DFT results

Calculations on rhombohedral CuTi32N28 (R32) with r2SCAN yield a formation energy of -1.79 eV/atom.

With r2SCAN, we obtain for trigonal Sc6Sn2O (P-3m1) a formation energy of -1.16 eV/atom.

Calculations on orthorhombic K7AsS2 (Cmcm) with HSE06+D3 yield a formation energy of -0.93 eV/atom.

With r2SCAN+rVV10, we obtain for orthorhombic CsBe3Si5P9 (P222_1) a formation energy of -0.40 eV/atom.

With r2SCAN, we obtain for monoclinic NaSr3SbO6 (C2/c) a formation energy of -2.47 eV/atom.

With r2SCAN+D4, we obtain for Ge16PF31 (P1) a formation energy of -2.07 eV/atom.

Calculations on Y4ThN5 (R-3m) with r2SCAN yield a formation energy of -1.90 eV/atom.

Calculations on triclinic Sr4HfIr2TaO12 (P-1) with r2SCAN yield a formation energy of -2.71 eV/atom.

Calculations on Bi5NiPd10Te7 (Cm) with r2SCAN yield a formation energy of -0.32 eV/atom.

Calculations on trigonal Ca4Ta2O9 (P-3c1) with r2SCAN yield a formation energy of -3.33 eV/atom.

Calculations on tetragonal SrIr2BeB (P4/mmm) with PBEsol yield a formation energy of -0.49 eV/atom.

Calculations on tetragonal lithium yttrium fluoride (I4_1/a) with rVV10 yield a formation energy of -3.93 eV/atom.

With r2SCAN, we obtain for crocoite (lead(II) chromate) a formation energy of -1.76 eV/atom. Measurements on PbCrO4 (P21/c) find a formation enthalpy of -930.9 kJ/mol (298.15 K).

Calculations on Ti28Al8C21 (P-3) with LDA yield a formation energy of -0.83 eV/atom.

With r2SCAN+rVV10, we obtain for orthorhombic CsKAu2 (Pmmn) a formation energy of -0.28 eV/atom.

With r2SCAN, we obtain for tetragonal ZnGa2GeP4 (I-4) (spin-restricted) a formation energy of -0.40 eV/atom.